DFT results

We ran LAK on r²SCAN geometries on an O atom (bonded to 3 Ga; 2.67 Å from the defect) at interstitial H (charge -1; as a hydroxyl; nearest metals Ga at 2.4 Å, Ga at 2.5 Å, Ga at 2.8 Å, Ga at 3.0 Å and Ga at 3.2 Å) in amorphous oxide of Ga and Zn in the atomic ratio 5:1 (remark: such values missed their lab check; a learned potential made the glass; metals trap two of the electrons; includes a lasting rearrangement of the glass) and found that its quadrupole coupling C_Q of ¹⁷O is 4.68 MHz. When a wurtzite-structured Al₀.₇₅Y₀.₂₅N(0001) thin film with zirconium-terminated ZrB₂(0001) top and bottom electrodes shorted together (t = 8 cation planes, ordered alloy with the scarcer cation in zigzag chains, ZrB₂ (AlB₂ structure) with in-plane lattice set to the film's, abrupt interfaces, single ferroelectric domain, plane index counted from the interface P is directed away from) is calculated with r²SCAN+rVV10 (remark: not checked against measurements; the electrode is strained by up to 5.6%), the out-of-plane polar cation-anion offset in cation plane 1 is 0.71 Å, the out-of-plane polar cation-anion offset in cation plane 2 is 0.63 Å, the out-of-plane polar cation-anion offset in cation plane 3 is 0.61 Å, the out-of-plane polar cation-anion offset in cation plane 4 is 0.61 Å, the out-of-plane polar cation-anion offset in cation plane 5 is 0.61 Å and the out-of-plane polar cation-anion offset in cation plane 6 is 0.63 Å.